Calculated properties

1. RbMgCl3 (Pm-3m), +1% biaxial strain in the (110) plane: PET-OMAD-S+D3(BJ) (machine-learned potential) frequency of the lowest Γ-point optical mode (negative values denote imaginary frequencies) 67.99 1/cm
2. MoPt2-type WPt2, -0.75% uniaxial strain along [100]: GGA-PBEsol frequency of the lowest Γ-point optical mode (negative values denote imaginary frequencies) 111.7 1/cm
3. VWRhPt (Pmmm), +4.5% shear strain between [100] and [001]: GGA-PBEsol frequency of the lowest Γ-point optical mode (negative values denote imaginary frequencies) 105.2 1/cm
4. ordered Na1.5Li0.5Se (P-4m2): BEEF-vdW (remark: doubtful: the result may have an error that comes from the set-up or the analysis) frequency of the lowest Γ-point optical mode (negative values denote imaginary frequencies) -254.0 1/cm
5. ordered Rb0.5Li2.5Bi (P3m1): SG4 frequency of the lowest Γ-point optical mode (negative values denote imaginary frequencies) 26.97 1/cm
6. PdO2 (P6_3mc): rev-vdW-DF2 frequency of the lowest Γ-point optical mode (negative values denote imaginary frequencies) 35.15 1/cm, average lattice thermal conductivity at 300 K 181.6 W/m·K, 300 K lattice thermal conductivity (LTC) transverse to the c axis 270.8 W/m·K, average lattice thermal conductivity of the isotopically pure crystal at 300 K 219.8 W/m·K
7. ordered In1.5Al0.5NAs (R3m): PET-OMat-S (machine-learned potential) frequency of the lowest Γ-point optical mode (negative values denote imaginary frequencies) 42.53 1/cm
8. PbCd5Se6 (R3): HSE frequency of the lowest Γ-point optical mode (negative values denote imaginary frequencies) 31.05 1/cm
9. NaScO2 (R-3m), at 12 GPa: r²SCAN frequency of the lowest Γ-point optical mode (negative values denote imaginary frequencies) -407.8 1/cm
10. B2AsN (P-4m2), +1.5% biaxial strain in the (001) plane: MACE-MPA-0 (machine-learned potential) (remark: doubtful: it relaxed to a cell whose proportions differ from the given one's by over 8%) frequency of the lowest Γ-point optical mode (negative values denote imaginary frequencies) 316.1 1/cm
11. LiMgAuSe2 (Pccm): SevenNet-l3i5 (machine-learned potential) frequency of the lowest Γ-point optical mode (negative values denote imaginary frequencies) 16.38 1/cm
12. R-Nb2O5 (C2/m): r2SCAN+D3(BJ)-ATM frequency of the lowest Γ-point optical mode (negative values denote imaginary frequencies) 124.5 1/cm, ε_∞ (isotropic average) 4.735, mean long-wavelength refractive index 2.176; vs experiment: Nb2O5 (B, C2/c): refractive index = 2.64 (at 632.8 nm)
13. Ti4GaSn (P-6m2), -3% biaxial strain in the (11-20) plane: r²SCAN frequency of the lowest Γ-point optical mode (negative values denote imaginary frequencies) 94.05 1/cm
14. LaNiAs (P6_3/mmc): PET-OMat-S (machine-learned potential) frequency of the lowest Γ-point optical mode (negative values denote imaginary frequencies) 74.02 1/cm
15. CdZn5S4Te2 (P3m1): PET-MAD-S 1.6 (machine-learned potential) frequency of the lowest Γ-point optical mode (negative values denote imaginary frequencies) 22.14 1/cm, average lattice thermal conductivity at 300 K 3.853 W/m·K, 300 K lattice thermal conductivity (LTC) transverse to the c axis 4.682 W/m·K, c-axis κ_lat at 300 K 2.196 W/m·K, average lattice thermal conductivity of the isotopically pure crystal at 300 K 3.943 W/m·K
16. Ag2ScF5 (Immm), at 1.5 GPa: r²SCAN frequency of the lowest Γ-point optical mode (negative values denote imaginary frequencies) 73.73 1/cm, ε_∞ (isotropic average) 2.861, mean long-wavelength refractive index 1.691